DFT results

AlB2-type magnesium diboride was studied in r2SCAN meta-GGA, where its ratio of the second-largest to the largest principal plasma energy equals 1, its solar absorptance of a flat surface equals 27 %, its visible light transmittance of a film 10 nm thick equals 61 %, its plasmonic figure of merit −ε′/ε″ at 633 nm equals 1.34, its R(633 nm) equals 69 % and its variation of reflectance R with polarisation at 633 nm equals 35 points.